[r2SCAN+rVV10] amorphous Hf74Y15Ti11 oxide (remark: a learned potential made the glass): Cahill-Pohl minimum thermal conductivity at 300 K = 0.94 W/(m K), Cahill-Pohl minimum thermal conductivity at high temperature = 1.0 W/(m K), longitudinal speed of sound = 4.90 km/s, transverse speed of sound = 2.57 km/s
[r2SCAN with HSE06's shift] amorphous InSiOx (In:Si = 89:11) (remark: a learned potential made the glass): refractive index at 633 nm = 2.047
[r2SCAN+rVV10] amorphous Ta0.58Bi0.19Ti0.16Hf0.07Ox (remark: a learned potential made the glass): density = 7.62 g/cm³
[r2SCAN] amorphous Ni75P15Mo10 (remark: a learned potential made the glass; this method failed its lab check): vibrational thermal conductivity at 300 K = 0.87 W/(m K)
[r2SCAN+rVV10] amorphous Sb–Te–Se (28 at.% Sb, 20 at.% Te and 52 at.% Se) (remark: a learned potential made the glass): density = 5.34 g/cm³
[r2SCAN+rVV10] amorphous Si–Te (19 at.% Si and 81 at.% Te) (remark: a learned potential made the glass; this method failed its lab check; its conductivities tend to be low): Allen-Feldman thermal conductivity (600 K) = 0.115 W/(m K)
[r2SCAN+rVV10] amorphous Zr-Y-Hf-O-N (cation ratio Zr:Y:Hf = 70:21:9, N/(N+O) = 0.08) (remark: a learned potential made the glass; this method failed its lab check; its conductivities tend to be low): Allen-Feldman thermal conductivity (600 K) = 1.16 W/(m K)
[r2SCAN] amorphous Si–As–Se–S (11 at.% Si, 31 at.% As, 31 at.% Se and 27 at.% S) (remark: a learned potential made the glass): static dielectric constant = 7.980
[r2SCAN+rVV10] amorphous Sn0.75Al0.17In0.08Ox (remark: a learned potential made the glass; this method failed its lab check; its conductivities tend to be low): Allen-Feldman thermal conductivity (600 K) = 0.926 W/(m K)
[r2SCAN+rVV10] amorphous Hf-Ba-O-N (cation ratio Hf:Ba = 73:27, N/(N+O) = 0.49) (remark: a learned potential made the glass; this method failed its lab check; its conductivities tend to be low): Allen-Feldman thermal conductivity at 300 K = 0.597 W/(m K), thermal diffusivity at 300 K = 0.291 mm²/s
[HSE06] amorphous hafnium-oxygen (33.3 at.% Hf and 66.7 at.% O), interstitial C (remark: this method missed its lab check; a learned potential made the glass; only 3 of 6 sites gave a value): standard deviation over sites of the vertical level above valence band (charge +2 to +1) = 0.11 eV
[r2SCAN+rVV10] amorphous Si0.67La0.33Ox (remark: a learned potential made the glass): mean Born charge (La) = 3.98 e, mean Born charge (O) = -1.90 e, mean Born charge (Si) = 3.24 e
[r2SCAN] amorphous Ge–Te–Se (36 at.% Ge, 19 at.% Te and 45 at.% Se) (remark: a learned potential made the glass): static dielectric constant = 13.605
[r2SCAN+rVV10] amorphous Hf0.51Zr0.25Al0.14Ti0.1Ox (remark: a learned potential made the glass): density = 7.351 g/cm³, Young's modulus = 154.126 GPa, mean coordination of the cations = 6.163, mean bond length = 2.068 Å, formation energy = -3.614 eV/atom
[r2SCAN with HSE06's shift] amorphous TaTeOx (Ta:Te = 94:6) (remark: a learned potential made the glass): theoretical Tauc gap = 4.577 eV, refractive index at 633 nm = 2.101
[r2SCAN] amorphous Al0.53Y0.24Hf0.23Ox (remark: a learned potential made the glass): static dielectric constant = 12.938